DFT (PBEsol) predicts that NbGa (Cmcm, #63) (remark: without LO-TO splitting) has a top zone-centre optical mode of 304 1/cm.